Calculated properties

| crystal | space group | system | lab value | theory | result |
|---|---|---|---|---|---|
| Au8S | F-43m | at 2 GPa | - | DFT (r2SCAN) | lattice parameter a 8.877 Å; density 15.27 g/cm3; mean nearest-neighbour distance 2.601 Å; shortest Au–X distance (X in the first shell) 2.217 Å; longest Au–X distance (X = first-shell neighbor) 3.197 Å; volume strain εV -1.879 % |
| NbMo | Cmmm | - | - | DFT-PBEsol | lattice parameter a 3.195 Å; lattice parameter b 4.543 Å; unit cell dimension c 4.485 Å; density 9.634 g/cm3; mean nearest-neighbour distance 2.753 Å |
| LuPtSn | P-62m | - | a = 7.382, c = 3.902 Å (Fe2P type) | DFT (r2SCAN) | lattice parameter a 7.407 Å; unit cell dimension c 3.952 Å; density 12.97 g/cm3; mean nearest-neighbour distance 2.843 Å; shortest Lu–X distance (X in the first shell) 2.990 Å; longest Lu–X distance (X = first-shell neighbor) 3.287 Å |
| CdZnO2 | P3m1 | +1% biaxial strain in the (0001) plane | - | DFT-PBEsol | lattice parameter a 3.414 Å; unit cell dimension c 5.580 Å; density 6.186 g/cm3; mean nearest-neighbour distance 2.023 Å; shortest Cd–X distance (X in the first shell) 2.162 Å; longest Cd–X distance (X = first-shell neighbor) 2.204 Å |
| ordered Zr0.25Ti0.75O2 | C222 | - | - | DFT-PBE | lattice parameter a 5.448 Å; lattice parameter b 10.03 Å; unit cell dimension c 5.456 Å; density 4.042 g/cm3; mean nearest-neighbour distance 1.956 Å |
| Li3WCo4O8 | C2/m | - | - | PBE+U | lattice parameter a 10.30 Å; lattice parameter b 6.117 Å; unit cell dimension c 6.159 Å; lattice angle β of the conventional cell 126.2 ° |
| BiInSe2Te | - | ultrathin sheet | - | DFT-PBEsol | lattice parameter a 4.114 Å; mean nearest-neighbour distance 2.831 Å; vertical height h between the lowest and highest atoms 6.952 Å; shortest In–X distance (X in the first shell) 2.695 Å; longest In–X distance (X = first-shell neighbor) 2.695 Å |
| ScInAl2N4 | P2/m | (001)-plane biaxial strain: -1% | - | DFT-PBE | lattice parameter a 5.240 Å; lattice parameter b 3.054 Å; unit cell dimension c 5.381 Å; density 5.501 g/cm3; mean nearest-neighbour distance 2.113 Å; shortest Al–X distance (X in the first shell) 2.068 Å |